Crystal; Case; Functional; Remark; EB(W 4f7/2) (EF = 0, calibrated to one experimental line) [eV]; Binding energy offset of the tungsten 4f7/2 photoemission peak from the substrate's own peak [eV]
W(110) (clean surface); "surface W atom (bonded to H and 10 W, and to N of the adsorbate; 0.1 Å above the adsorbate-free surface's top heavy atom) beside the adsorbed product of the step N2H4 → NHNH2* + H* (N2H4 dissociates at a bond to H), surface coverage 0.88 nm⁻²"; RPBE ΔSCF on r²SCAN+rVV10 geometries; "its lab check passed, but had no case like this; the product may have lower forms"; 31.36; -0.03